We ran B3LYP-D4/C-PCM with 12 explicit outer waters on aqueous [RuO(C3H2O4)(H2O)3] (octahedral, triplet, ligand bound by 2 carboxyl O; ligand, in any protonation state: malonate) and found that its average bond distance between Ru and the carboxyl O of the ligand is 2.013 Å, its average Ru–O(oxo) bond length is 1.758 Å, its mean Ru–O(aqua) distance is 2.133 Å, its H-bond count with outer waters (solute as donor) is 6 and its number of hydrogen bonds donated to the solute by outer-shell water molecules is 5.